DFT results

EuNaO12P4 in P21/c, No. 14 by r2SCAN shifted to the HSE06 gap → static index of refraction (electronic only) 1.58, optical dielectric constant 2.50, optical constant n at 589 nm 1.60, double refraction at long wavelengths 0.036, double refraction for 589 nm light 0.040, V-number 45
BrCaCl2Na in P21/m, No. 11 by r2SCAN+rVV10 shifted to the HSE06 gap → static index of refraction (electronic only) 1.66, optical dielectric constant 2.74, optical constant n at 589 nm 1.68, double refraction at long wavelengths 0.002, double refraction for 589 nm light 0.003, V-number 39
Cs2S2 (dicesium disulfide) in Immm, No. 71 by r2SCAN+rVV10 shifted to the HSE06 gap → static index of refraction (electronic only) 1.80, optical dielectric constant 3.23, optical constant n at 589 nm 1.85, double refraction at long wavelengths 0.171, double refraction for 589 nm light 0.195, V-number 18
C7H14Ag2N4S2 in P-1, No. 2 by r2SCAN+rVV10 shifted to the HSE06 gap → static index of refraction (electronic only) 1.81, optical dielectric constant 3.29, optical constant n at 589 nm 1.85, double refraction at long wavelengths 0.281, double refraction for 589 nm light 0.315, V-number 29
RbCaTiF6 in Imma by r2SCAN+U shifted to the HSE06 gap → static index of refraction (electronic only) 1.47, optical dielectric constant 2.15, optical constant n at 589 nm 1.48, double refraction at long wavelengths 0.031, double refraction for 589 nm light 0.032, V-number 72
B5Bi3O12 in Pnma, No. 62 by r2SCAN+rVV10 shifted to the HSE06 gap → static index of refraction (electronic only) 1.95, optical dielectric constant 3.81, optical constant n at 589 nm 1.99, double refraction at long wavelengths 0.070, double refraction for 589 nm light 0.076, V-number 34
AmCa2O6Sb in Pc, No. 7 by r2SCAN shifted to the HSE06 gap → static index of refraction (electronic only) 1.88, optical dielectric constant 3.52, optical constant n at 589 nm 1.91, double refraction at long wavelengths 0.017, double refraction for 589 nm light 0.022, V-number 30
N11Pr3Si6 in P4bm, No. 100 by r2SCAN shifted to the HSE06 gap → static index of refraction (electronic only) 2.20, optical dielectric constant 4.84, optical constant n at 589 nm 2.26, double refraction at long wavelengths 0.061, double refraction for 589 nm light 0.064, V-number 29